Calculated properties

transition state of the gas-phase reaction HN(CH3)2 + Si(CH3)(OSiH3)3 → CH4 + Si(OSiH3)3(N(CH3)2), singlet path; second reactant: a molecular model of a methyl; surface modeled: a low-k organosilicate by ωB97X-D3(BJ) => Si-N distance (forming bond) 1.84 Å, Si-N Mayer bond order (forming bond) 0.78
otherwise H-covered Si(111), reaction SiH3CH3(g) → SiH2CH3* + H* (dissociative adsorption) at two neighbouring top atoms (bare Si and bare Si), 1.15 nm² cell by rev-vdW-DF2//r2SCAN+rVV10 (remark: r2SCAN+rVV10 missed its lab check on barriers) => activation barrier (from the adsorbed state) 0.15 eV, transition-state energy (relative to the separated reactants) -0.36 eV, reverse barrier 2.18 eV, overall barrier (largest rise from any state to a later one) 0.15 eV
amorphous InGaZnO4 of low density (4.75 g/cm³), H atom (neighbours In at 1.83 Å (which has 5 O), In at 2.11 Å (5 O); nearest O at 2.63 and 2.73 Å) at an O vacancy holding one H (charge -1; as H on metal; the missing O was bonded to 3 In; nearest metals In at 2.0 Å, In at 2.2 Å, In at 2.3 Å, Ga at 3.2 Å and Zn at 3.6 Å) by LAK on r2SCAN geometries (remark: such values missed their lab check, which had only other elements; a learned potential made the glass; it may ionize in a larger cell; metals trap two of the electrons, and in HSE06 such forms are almost never as stable as charge +1) => quadrupole coupling C_Q of ²H 0.048 MHz, field-gradient asymmetry η 0.14
gaseous Mo(CO)3, name: tricarbonylmolybdenum by CCSD(T)//ωB97X-D3(BJ) => vertical ionization energy 8.31 eV, adiabatic ionization energy 8.09 eV
the gas-phase reaction RuCp2 → RuCp + Cp by r2SCAN-D4//PBE0-D3(BJ) (remark: not checked against measurements) => reaction enthalpy at 298 K 574.5 kJ/mol
H3PO4-assisted water attack on Si(SiH3)3–Cl (molecular model of halogen-etched silicon) with Si–Cl bond rupture in aqueous solution, 3 further explicit waters, etchant at 1 mol/L, associative path by ωB97M-V/SMD//B3LYP-D4 (remark: this method missed its lab check) => electronic energy of the reactant complex relative to the separated reactants -34.4 kJ/mol, electronic energy of the first transition state relative to the separated reactants (Si-O forms) -29.0 kJ/mol, electronic energy of the intermediate relative to the separated reactants (adduct) -33.5 kJ/mol, electronic energy of the second transition state relative to the separated reactants (Si-Cl breaks and H transfer) -22.9 kJ/mol, electronic energy of the product complex relative to the separated reactants -38.9 kJ/mol
hydroxylated m-HfO2(-111) surface (OH coverage: 2.3 nm⁻² terminal, 2.3 nm⁻² bridging), band of the bend of OH bonded to two Hf (the lower in wavenumber of 2 such; one mode per cell) at the reacting site before the step O-H* + SiMe3Cl → O-SiMe3* + HCl, 1.3 nm² cell by r2SCAN+rVV10 (remark: such values missed their lab check in r2SCAN+rVV10) => harmonic wavenumber 943 cm-1, harmonic wavenumber with D in place of H 686 cm-1
Ir (space group Fm-3m), free-standing 0.68 nm thick (110) film, 5 atomic layers, with 9.5 N atoms/nm² adsorbed in an ordered layer on the top face by PBEsol + non-self-consistent spin-orbit coupling on rescaled r2SCAN geometries => density of states at the Fermi level (per atom of the conductor) 1.13 states/(eV atom)
gas-phase dissociative electron attachment e⁻ + Si(nBu)Cl2 → SiCl2 + nBu⁻ by B2GP-PLYP-D3(BJ)//ωB97X-D3(BJ) (remark: not checked against measurements) => thermochemical threshold energy at 0 K 2.07 eV
the gas-phase protolysis SiBr4 + HCl → SiBr3Cl + HBr by r2SCAN-D4//ωB97X-D3(BJ) => reaction enthalpy at 298 K -6.7 kJ/mol
amorphous InGaZnO_x (In/Ga/Zn molar ratio 2/1/3), O atom (bonded to 2 In, 1 Ga and 1 Zn at 1.87 to 2.22 Å), defect-free, quenched sample 1 by HSE06 on r2SCAN geometries (remark: such values missed their lab check; a learned potential made the glass) => quadrupole coupling C_Q of ¹⁷O -2.82 MHz
single-layer MoS2, one impact of a neutral 15 eV Ar atom, incident along the normal, on a line that passes 1.44 Å from S at the top and 1.89 Å from S at the top, slab at 0 K by RPBE molecular dynamics (remark: not checked against measurements; one trajectory, not a mean) => number of the slab's bonds left broken 0.00